Q: What does PBEsol give for rhombohedral Al7P5Sb2 (space group R3m)?
A: The bulk modulus B is 73 GPa.

Q: What does PBEsol give for ZrCu2Si2 (space group I4/mmm)?
A: The bulk modulus B is 158 GPa.

Task: estimate the HSE06 result for LaGaAl (space group P-6m2).
Answer: bulk modulus B 68 GPa

Q: What does PET-OMat-S (machine-learned potential) give for trigonal RuIrNiAl3 (space group P3m1)?
A: The bulk modulus B is 193 GPa.

Task: estimate the PBEsol result for Ba2Te2SeS (space group P1).
Answer: bulk modulus B 29 GPa

Task: estimate the PBEsol result for tetragonal NiNbAl2 (space group P4/mmm).
Answer: bulk modulus B 160 GPa

Task: estimate the N12 result for cubic LiNbOsSn (space group F-43m).
Answer: bulk modulus B 184 GPa

Q: What does LDA give for tetragonal PdNiSn4 (space group P4/mmm)?
A: The bulk modulus B is 101 GPa.